DFT results

Compound & Symmetry & Case & Theory & Result & experiment \\
\hline
TiAlSi & Fdd2 & - & r2SCAN & magnetic moment per atom 0.00 Bohr magnetons per atom & - \\
Bi16Se3 & R-3m & - & optB88-vdW & average volume per atom 34.9 Å^3/atom & - \\
beta-gallia(11$\bar{2}$) surface & - & - & r2SCAN & VBM depth below vacuum 7.02 eV & - \\
IrBa$_4$O$_7$ & C2 & - & r2SCAN & ρ 6.89 g/cm³; formation energy ΔE$_{cp}$ relative to the most competing phases -34 meV per atom; cohesive energy per atom 5.28 eV/atom & - \\
InBi & P4/nmm & (001) surface & RPBE & DFT (RPBE) adsorption energy for H* 0.86 eV; HCOO adsorption energy (RPBE) 0.10 eV; ΔE_H* − ΔE_HCOO* from RPBE 0.76 eV & - \\
ZnHf$_2$Ge$_3$Se & P4/nmm & - & r2SCAN & average volume per atom 17.7 Å^3/atom & - \\
titanium monocarbide (TiC) & P6$_3$/mmc & - & r2SCAN & ρ 4.81 g/cm³; formation energy ΔE$_{cp}$ relative to the most competing phases 151 meV per atom; cohesive energy per atom 6.97 eV/atom; DOS(E$_F$) 0.21 per eV per atom & TiC (Fm-3m): density 4.9 g/cm³ (fibre); TiC (cubic, Fm-3m): cohesive energy 7.1 eV per atom (atomization energy from thermochemical data at 298 K) \\
GaMg$_{15}$Si$_{15}$BAs$_{32}$ & P1 & - & r2SCANh & formation energy per atom -0.39 eV/atom & - \\
skippenite (Bi2TeSe2) & R-3m & - & r2SCAN & formation energy per atom -0.34 eV/atom & formation enthalpy -128 kJ/mol, or -0.265 eV/atom \\
lithium carbide (Li$_2$C$_2$) & Immm & - & r2SCAN+rVV10 & ρ 1.36 g/cm³; formation energy ΔE$_{cp}$ relative to the most competing phases 20 meV per atom; cohesive energy per atom 4.73 eV/atom & density 1.3 g/cm³ (orthorhombic) \\
In$_2$Ca$_9$O$_{12}$ & P$\bar{1}$ & - & r2SCAN & average volume per atom 13.9 Å^3/atom & - \\
Zn15PtHf16O48 & P1 & - & HSE06 & calculated band gap with SOC 3.53 eV; ρ 8.53 g/cm³; formation energy ΔE$_{cp}$ relative to the most competing phases 94 meV per atom & - \\